Calculated properties

monoclinic Ge4SSeTe2 (Pm, no. 6), two-dimensional crystal, 2 layers by r2SCAN meta-GGA (remark: doubtful) -> electron affinity (EA) 4.06 eV